Compound  Symmetry  Theory  avg. Bader charge (Eu) [e]  avg. Bader charge (Re) [e]  avg. Bader charge (H) [e]
EuReH9  Cmcm, no. 63  r²SCAN  1.61  1.22  -0.31